Simulation summary

ZnNi4O6 (Cmcm, no. 63) was studied in r2SCAN+U, where its avg. Bader charge (Zn) equals 1.39 e, its avg. Bader charge (Ni) equals 1.37 e and its avg. Bader charge (O) equals -1.15 e.